Simulation summary

[r2SCAN meta-GGA] sulvanite-type Cu3VSe4, at T = 600 K: 50% thermal conductivity accumulation frequency at 100 nm grain size = 45 1/cm, 90% thermal conductivity accumulation frequency at 100 nm grain size = 78 1/cm
[r2SCAN meta-GGA] PrB3O6 in C2/c, at 300 K: 50% thermal conductivity accumulation frequency at 100 nm grain size = 104 1/cm, 90% thermal conductivity accumulation frequency at 100 nm grain size = 631 1/cm
[r2SCAN meta-GGA] Ba3Sr2CaO6 in C2/m, #12, at T = 300 K: 50% thermal conductivity accumulation frequency at 100 nm grain size = 66 1/cm, 90% thermal conductivity accumulation frequency at 100 nm grain size = 306 1/cm
[r²SCAN+rVV10] BiInS3 in Pnma, #62, at T = 300 K: 50% thermal conductivity accumulation frequency at 100 nm grain size = 38 1/cm, 90% thermal conductivity accumulation frequency at 100 nm grain size = 146 1/cm
[r2SCAN meta-GGA] alpha-Dy2S3, at T = 600 K: 50% thermal conductivity accumulation frequency at 100 nm grain size = 61 1/cm, 90% thermal conductivity accumulation frequency at 100 nm grain size = 129 1/cm
[r²SCAN+U] Co2Mn3O8 in Pmn21, at 300 K: 50% thermal conductivity accumulation frequency at 100 nm grain size = 103 1/cm, 90% thermal conductivity accumulation frequency at 100 nm grain size = 246 1/cm
[r2SCAN meta-GGA] CuPtF6 in Cc, at 600 K: 50% thermal conductivity accumulation frequency at 100 nm grain size = 58 1/cm, 90% thermal conductivity accumulation frequency at 100 nm grain size = 175 1/cm
[r2SCAN meta-GGA] scheelite-type NdAsO4, at T = 300 K: 50% thermal conductivity accumulation frequency at 100 nm grain size = 89 1/cm, 90% thermal conductivity accumulation frequency at 100 nm grain size = 232 1/cm
[r2SCAN meta-GGA] YOF in Pbca, #61, at T = 600 K: 50% thermal conductivity accumulation frequency at 100 nm grain size = 80 1/cm, 90% thermal conductivity accumulation frequency at 100 nm grain size = 268 1/cm
[r²SCAN+rVV10] Ca3TeS2 in P-3m1, #164, at T = 300 K: 50% thermal conductivity accumulation frequency at 100 nm grain size = 105 1/cm, 90% thermal conductivity accumulation frequency at 100 nm grain size = 194 1/cm
[r2SCAN meta-GGA] half-Heusler ScPdSb in F-43m, at 600 K: 50% thermal conductivity accumulation frequency at 100 nm grain size = 76 1/cm, 90% thermal conductivity accumulation frequency at 100 nm grain size = 139 1/cm
[r²SCAN+U] pyrochlore FeF3, at T = 600 K: 50% thermal conductivity accumulation frequency at 100 nm grain size = 62 1/cm, 90% thermal conductivity accumulation frequency at 100 nm grain size = 290 1/cm
[r2SCAN meta-GGA] CaLaAlO4 in I4mm, at 600 K: 50% thermal conductivity accumulation frequency at 100 nm grain size = 138 1/cm, 90% thermal conductivity accumulation frequency at 100 nm grain size = 509 1/cm
[r2SCAN meta-GGA] CaAl9ZrO15(BO3) in P63/m, #176, at T = 600 K: 50% thermal conductivity accumulation frequency at 100 nm grain size = 113 1/cm, 90% thermal conductivity accumulation frequency at 100 nm grain size = 417 1/cm
[r²SCAN+rVV10] Sb2S3 in P21/c, at 300 K: 50% thermal conductivity accumulation frequency at 100 nm grain size = 42 1/cm, 90% thermal conductivity accumulation frequency at 100 nm grain size = 118 1/cm
[r2SCAN meta-GGA] AgPtF6 in P-1, #2, at T = 300 K: 50% thermal conductivity accumulation frequency at 100 nm grain size = 47 1/cm, 90% thermal conductivity accumulation frequency at 100 nm grain size = 198 1/cm
[r2SCAN meta-GGA] Ag2CuPtO4 in P2/m, at 300 K: 50% thermal conductivity accumulation frequency at 100 nm grain size = 132 1/cm, 90% thermal conductivity accumulation frequency at 100 nm grain size = 277 1/cm
[r2SCAN meta-GGA] Zn2GeAs4 in Pnma, at 600 K: 50% thermal conductivity accumulation frequency at 100 nm grain size = 43 1/cm, 90% thermal conductivity accumulation frequency at 100 nm grain size = 95 1/cm
[r²SCAN+U] brownmillerite Ca2Fe2O5, at T = 600 K: 50% thermal conductivity accumulation frequency at 100 nm grain size = 72 1/cm, 90% thermal conductivity accumulation frequency at 100 nm grain size = 393 1/cm
[r²SCAN+rVV10] BaCa2P2 in P-3m1, #164, at T = 600 K: 50% thermal conductivity accumulation frequency at 100 nm grain size = 62 1/cm, 90% thermal conductivity accumulation frequency at 100 nm grain size = 245 1/cm
[r2SCAN meta-GGA] ZnPtF6 in P-31c, at 300 K: 50% thermal conductivity accumulation frequency at 100 nm grain size = 63 1/cm, 90% thermal conductivity accumulation frequency at 100 nm grain size = 171 1/cm
[r2SCAN meta-GGA] Mn2Co21B6 in Fm-3m, #225, at T = 600 K: 50% thermal conductivity accumulation frequency at 100 nm grain size = 72 1/cm, 90% thermal conductivity accumulation frequency at 100 nm grain size = 188 1/cm
[r²SCAN+rVV10] Ba2TeS in R-3m, #166, at T = 300 K: 50% thermal conductivity accumulation frequency at 100 nm grain size = 53 1/cm, 90% thermal conductivity accumulation frequency at 100 nm grain size = 92 1/cm
[r²SCAN+rVV10] BaFe2Se3 in Pm, #6, at T = 300 K: 50% thermal conductivity accumulation frequency at 100 nm grain size = 56 1/cm, 90% thermal conductivity accumulation frequency at 100 nm grain size = 200 1/cm